## reaction Ru(EtCp)2* → Ru(EtCp)* + (EtCp)* on Ru(0001)
r2SCAN+rVV10//rev-vdW-DF2 results
remark: this method puts whole depositions too far uphill
reaction energy (each species adsorbed separately): -2.43 eV

## surface reaction Rh(acac)2(ads) → Rh(CH3C(O)CHC(CH2)O)(acac)(ads) + H(ads) on Rh(111), acac: acetylacetonate
RPBE//rev-vdW-DF2 results
remark: this method puts whole depositions too far uphill
reaction energy (each species adsorbed separately): -0.28 eV

## amorphous SiO2 surface bearing 4.1 OH groups per nm², reaction O-H* + Hf(MeCp)2Me(OMe) → O-Hf(MeCp)2Me* + MeOH (Hf(MeCp)2Me(OMe) = methoxo(methyl)bis(methylcyclopentadienyl)hafnium) at a full inhibitor layer of butylphosphonic acid (bound by BuPO3H2 + OH* → PC4H10O3* + H2O; 3.4 per nm²), 1.45 nm² surface unit cell
r2SCAN+rVV10 results
remark: not checked against measurements; a spectator ligand has slipped on or left its metal; one patch of a glass that a learned potential made; the slab has a lower form
reaction energy (from the separated reactants to the adsorbed products): 2.30 eV

## clean W(110), reaction HfCp(NMe2)3 → C11H22HfN3* + H* (by C-H scission; HfCp(NMe2)3 = (cyclopentadienyl)tris(dimethylamido)hafnium) at a full inhibitor layer of benzaldehyde (bound by benzaldehyde → C7H5O* + ½ H2; 2.0 per nm²), less one molecule per cell,, 1.48 nm² surface unit cell
r2SCAN+rVV10 results
remark: not checked against measurements
reaction energy (from the separated reactants to the adsorbed products): -2.95 eV